Q: What does revPBE+D3(BJ) give for BaB6 [No. 221] (+1.5% (111) biaxial strain) (remark: without LO-TO splitting)?
A: The highest zone-center phonon frequency is 1124 cm⁻¹.